Simulation summary

Crystal; System; Method; Remark; Result
(001)-(2×1) surface of Si0.25Ge0.75 strained to silicon (−3.0%), hydrogen-terminated away from the reaction site; reaction Si2H6(g) → SiH3* + SiH3* (dissociative adsorption) at the two atoms of one dimer (bare Si and bare Si), 2.36 nm² cell; r²SCAN+rVV10; "not checked against measurements; one random arrangement of the alloy"; "pre-reaction adsorption energy, negative when bound -0.47 eV; overall reaction energy, from the separated reactants to the product -2.63 eV"
Cl-terminated α-cristobalite SiO2(101) (4.9 Cl nm⁻²); etch step (*O)3SiCl + HF(g) → (*O)3SiF + HCl(g) (HF replacing Cl), 1.63 nm² cell; r²SCAN+rVV10; charges from the smooth valence density; "Bader charge on the reacting Si in the TS 3.20 e; Bader charge on the reacting Cl in the TS -0.63 e; Bader charge on the reacting F in the TS -0.80 e; Bader charge on the reacting H in the TS 0.64 e"